Computed values

V<sub>4</sub>AuAsN<sub>2</sub> (space group P-6m2), (11-20)-oriented surface, 6.0 Å thick layer | r2SCAN+SOC | density of states N(E) averaged over approximately E<sub>F</sub> ± 0.2 eV 0.714 states/eV per atom
Pt<sub>2</sub>Ni<sub>5</sub> (space group C2/m), (100)-oriented surface, 7.9 Å thick layer | HSE06 | density of states N(E) averaged over approximately E<sub>F</sub> ± 0.2 eV 0.217 states/eV per atom | electron spin polarization in an energy window around E<sub>F</sub> -7.55 % | highest spin magnetic moment among all atomic sites 1.252 μB
Nb<sub>3</sub>Ru<sub>4</sub>Cu (space group I4/mmm), (100)-oriented surface, 8.8 Å thick layer | r2SCAN | density of states N(E) averaged over approximately E<sub>F</sub> ± 0.2 eV 0.641 states/eV per atom
K<sub>2</sub>RuBr<sub>6</sub> (space group C2/m), (110)-oriented surface, 11.7 Å thick layer | PBEsol | density of states N(E) averaged over approximately E<sub>F</sub> ± 0.2 eV 0.625 states/eV per atom | electron spin polarization in an energy window around E<sub>F</sub> -99.85 % | highest spin magnetic moment among all atomic sites 1.333 μB
Pd4Au3Sn (space group I4/mmm), (100) surface, 6.3 Å film | PBEsol | density of states N(E) averaged over approximately E<sub>F</sub> ± 0.2 eV 0.365 states/eV per atom
Sn<sub>3</sub>P<sub>4</sub> (space group R-3m), (11-20)-oriented surface, 10.2 Å thick layer | r2SCAN | density of states N(E) averaged over approximately E<sub>F</sub> ± 0.2 eV 0.235 states/eV per atom
Ni<sub>2</sub>AgSi (space group P4/mmm), (110)-oriented surface, 3.9 Å thick layer | HSE06 | density of states N(E) averaged over approximately E<sub>F</sub> ± 0.2 eV 0.382 states/eV per atom
Sc<sub>4</sub>FeGa (space group C2/c), (010)-oriented surface, 11.5 Å thick layer | PBEsol | density of states N(E) averaged over approximately E<sub>F</sub> ± 0.2 eV 1.027 states/eV per atom
La<sub>2</sub>AsSb (space group P6<sub>3</sub>/mmc) | r2SCAN+rVV10 | density of states N(E) averaged over approximately E<sub>F</sub> ± 0.2 eV 0.097 states/eV per atom
Ca<sub>2</sub>CuFeO<sub>3</sub>Se (space group P4/nmm), (100)-oriented surface, 9.5 Å thick layer | r2SCAN | density of states N(E) averaged over approximately E<sub>F</sub> ± 0.2 eV 0.145 states/eV per atom | electron spin polarization in an energy window around E<sub>F</sub> -31.49 % | highest spin magnetic moment among all atomic sites 3.769 μB
TaWS<sub>2</sub>Se<sub>2</sub> (space group Cm), sheet, 3 ML | r2SCAN+SOC | density of states N(E) averaged over approximately E<sub>F</sub> ± 0.2 eV 0.407 states/eV per atom
Ni5Si2 (space group Cccm), (010) surface, 11.0 Å film | PBEsol | density of states N(E) averaged over approximately E<sub>F</sub> ± 0.2 eV 0.696 states/eV per atom
Ta2Mo9 (space group P-1), (001) surface, 13.6 Å film | HISS+SOC | density of states N(E) averaged over approximately E<sub>F</sub> ± 0.2 eV 0.512 states/eV per atom
GaN, (110) film, about 8 Å thick, with In for the outermost Ga | HSE06 | density of states N(E) averaged over approximately E<sub>F</sub> ± 0.2 eV 0.052 states/eV per atom
Y2Al3Si2 (space group C2/m) | PBEsol | density of states N(E) averaged over approximately E<sub>F</sub> ± 0.2 eV 0.294 states/eV per atom
Au<sub>4</sub>Al (space group Cmmm) | MS-B86bl | density of states N(E) averaged over approximately E<sub>F</sub> ± 0.2 eV 0.288 states/eV per atom
LaRhSi<sub>2</sub> (space group P2<sub>1</sub>/m), (100)-oriented surface, 8.8 Å thick layer | LDA | density of states N(E) averaged over approximately E<sub>F</sub> ± 0.2 eV 0.511 states/eV per atom
FeSi-type PdAl, (110)-oriented surface, 13.7 Å thick layer | optB88-vdW | density of states N(E) averaged over approximately E<sub>F</sub> ± 0.2 eV 0.360 states/eV per atom
BaCaZn (space group P4/nmm), (101)-oriented surface, 11.1 Å thick layer | r2SCAN (remark: doubtful) | density of states N(E) averaged over approximately E<sub>F</sub> ± 0.2 eV 1.117 states/eV per atom
CaMgPt<sub>2</sub>Al, (100) film, ~10 Å thick | vdW-DF3-opt1 (remark: doubtful) | density of states N(E) averaged over approximately E<sub>F</sub> ± 0.2 eV 0.397 states/eV per atom
MoNi2Si2 (space group P4/mbm) | HSE06 | density of states N(E) averaged over approximately E<sub>F</sub> ± 0.2 eV 0.098 states/eV per atom
Nb<sub>3</sub>Ru<sub>4</sub>Al (space group P4/mmm), (110)-oriented surface, 4.3 Å thick layer | r2SCAN+SOC | density of states N(E) averaged over approximately E<sub>F</sub> ± 0.2 eV 0.801 states/eV per atom
BaCrS<sub>2</sub> (space group P4/nmm), (100)-oriented surface, 9.1 Å thick layer | PBEsol | density of states N(E) averaged over approximately E<sub>F</sub> ± 0.2 eV 0.371 states/eV per atom | electron spin polarization in an energy window around E<sub>F</sub> 95.75 % | highest spin magnetic moment among all atomic sites 3.403 μB
TiNb (space group Pm-3m), (110)-oriented surface, 9.1 Å thick layer | HSE06 | density of states N(E) averaged over approximately E<sub>F</sub> ± 0.2 eV 1.111 states/eV per atom
BaSi2, (010) film, about 8 Å thick, with Ca for the outermost Ba | HSE06 | density of states N(E) averaged over approximately E<sub>F</sub> ± 0.2 eV 0.270 states/eV per atom
Zr3MnAl3Si2 (space group P-62m), (10-10) surface, 5.7 Å film | r2SCAN+rVV10 | density of states N(E) averaged over approximately E<sub>F</sub> ± 0.2 eV 0.589 states/eV per atom
Hf6InN (space group R-3), (11-20) surface, 8.4 Å film | PBEsol | density of states N(E) averaged over approximately E<sub>F</sub> ± 0.2 eV 0.974 states/eV per atom
Sc<sub>4</sub>Ga<sub>2</sub>O, (100) film, thickness ≈ 8 Å, indices referred to the ordered cell, Y substituted for the outermost Sc | HSE06 | density of states N(E) averaged over approximately E<sub>F</sub> ± 0.2 eV 0.467 states/eV per atom
Ru4Ir4Ni (space group I4/mmm), (110) surface, 11.3 Å film | HSE06 | density of states N(E) averaged over approximately E<sub>F</sub> ± 0.2 eV 0.755 states/eV per atom
VCr<sub>2</sub>Pt<sub>8</sub> (space group Immm), (001)-oriented surface, 17.3 Å thick layer | r2SCAN+rVV10 | density of states N(E) averaged over approximately E<sub>F</sub> ± 0.2 eV 0.665 states/eV per atom | electron spin polarization in an energy window around E<sub>F</sub> 33.91 % | highest spin magnetic moment among all atomic sites 3.383 μB
TiCoGe<sub>2</sub> (space group P4/nmm) | r2SCAN+rVV10 | density of states N(E) averaged over approximately E<sub>F</sub> ± 0.2 eV 0.551 states/eV per atom
MgIrRhAl (space group F-43m), (110)-oriented surface, 10.7 Å thick layer | PBEsol (remark: doubtful) | density of states N(E) averaged over approximately E<sub>F</sub> ± 0.2 eV 0.464 states/eV per atom